crystal & symmetry & method & remark & magnetization M [μB per atom] \\
\hline
MgNi$_2$O$_4$ & I4$_1$/amd & HSE06 & the magnetic order is undecided & 0.29 \\
FeO & P-1 & r²SCAN+U & - & 0.00 \\
Sc$_3$CuGa$_2$ & P$\bar{3}$m1 & r²SCAN & - & 0.00 \\
PbZnF$_6$ & R$\bar{3}$ & r²SCAN & - & 0.00 \\
Nb3P & I-4 & r²SCAN & - & 0.00 \\
magnesium thioaluminate (MgAl$_2$S$_4$) & I$\bar{4}$ & r²SCAN & - & 0.00 \\
Hf$_2$(CN$_2$)N$_2$ & P$\bar{3}$m1 & r²SCAN & - & 0.00 \\
wurtzite manganese(II) oxide & - & r²SCAN & - & 0.00 \\
Co$_5$Al & P$\bar{6}$2m & r²SCAN & - & 1.41 \\
AlSiS & R$\bar{3}$m & r²SCAN+rVV10 & - & 0.00 \\
K$_4$Al$_3$Si$_3$O$_{12}$Cl & P$\bar{4}$3n & r²SCAN & - & 0.00 \\
FeNi8 & P-31m & r²SCAN & - & 0.95 \\